Calculated properties

## Zr2TcAu in P4/mmm
r2SCAN results
crystallographic density Dx: 10.55 g cm⁻³
energy above the convex hull of competing phases: -5 meV atom⁻¹
E_coh per atom: 5.81 eV/atom
density of states at the Fermi level: 0.71 per eV per atom